Simulation summary

GLLB-SC predicts that InAlN2 (Pna21) (+1% uniaxial strain along [010]) has a computed band gap E_g of 2.86 eV. In experiments on Al0.5In0.5N (alloy, wurtzite, P63mc), the optical gap is 2.56 eV (film, sputtered on sapphire, degenerate n-type 10^20-10^21 cm-3, Burstein-Moss shifted).
PET-MAD-S 1.6+D3(BJ) (machine-learned potential) predicts that ordered Cd0.5Zn0.5F2 (Cmmm, no. 65) (at a pressure of 12 GPa) (remark: without LO-TO splitting) has a top zone-centre optical mode of 592 cm-1.
PBEsol predicts that ordered Sn0.25Si0.25Ge0.5 (P3m1, no. 156) (P3m1 ordering, 25% unlike pairs) has a density of states N(E) averaged over approximately E_F ± 0.4 eV of 0.090 states/eV per atom and a configurational energy (P31m ordering taken as zero) of 2.463 meV per atom.
HSE06@PBE gives 8H-ZnS (-1% isotropic strain within the (0001) plane) a computed E_g (direct) of 3.210 eV. As measured, unstrained ZnS (8H, P63mc) has a band gap of 3.83 eV.
rev-vdW-DF2 gives ordered Sc0.25In0.25Al0.5N (Imma, no. 74) (Imma ordering, 62% unlike pairs) (remark: doubtful: it includes the strain energy of another functional's geometry) a formation energy from the elements of -1.05 eV atom⁻¹.
LAK gives SbVAs2Cl2 (P-6m2, no. 187) a maximum local spin moment of 0.803 Bohr magnetons.
RPBE gives BaNi2As2 (C2/m) a volume of 21.2 Å³ per atom.
PBE gives ordered Sn0.2Si0.8C (I-4m2, no. 119) ([100], [001] shear strain component = +1.8%) (remark: doubtful) an orientationally averaged electronic relative permittivity ε_r,∞ of 7.607 and a n_∞ (orientational average) of 2.758.
PBEsol predicts that In2GaP3 (Imm2, no. 44) (under uniaxial strain of +1.6% in the [010] direction) has a lowest optical phonon frequency at Γ (imaginary shown as negative) of 66.68 cm-1.
PBE gives GaBAsSb (P3m1, no. 156) a volume of 21.2 Å³ per atom.
WC gives RbPbInP2 (P-4m2, no. 115) a computed band gap E_g of 0.00 eV.
SevenNet-l3i5+D3(BJ) (machine-learned potential) gives LaH2F (P6/mmm, no. 191) (under uniaxial strain of -3% in the [11-20] direction) a volume of 16.3 Å³ per atom.